Simulation summary

DFT-HSE06 predicts that InSn3C3N (space group Pm) has a lowest zone-center optical phonon frequency (negative if imaginary) of 98.81 cm-1. MS-B86bl gives In4Al2NSb5 (space group Pm) an E_f of 0.05 eV/atom.